Computed values

AB-type thermal ALD cycle (A = RuH2(PF3)4, B = SiH2Cl2) for RuSi on the Ru/Si termination of CsCl-type RuSi(110), doses: 10 Pa for 2 s then 100 Pa for 10 s, with 5 s purges by a mean-field microkinetic model on r2SCAN+rVV10//rev-vdW-DF2 (worse than guessing on published processes) (remark: this model missed its lab check; growth from the precursor alone may be false; some by-products' volatility is assumed; unlimited, CVD-like growth from an endless supply of gas, off the film's composition; the precursor alone deposits more if its residues can form a compound) -> net Ru growth per cycle (400 °C) 2.4 atoms/nm², net Si growth per cycle (400 °C) 3.6 atoms/nm²
PtAl in P213, free-standing [111] NW (diameter 1.18 nm), wire stoichiometry Al32Pt32, 64 atoms in the 1D unit cell, temperature 300 K, axial current flow by DFT-r2SCAN (remark: not checked against measurements; the k-mesh may miscount a channel) -> ballistic conductance 3.36 G₀, ballistic conductance per cross-sectional area 0.237 ×10¹⁵ S/m², ratio to the bulk's ballistic conductance per area 1.17, ratio to the bulk's conductivity (at the same constant relaxation time) 0.457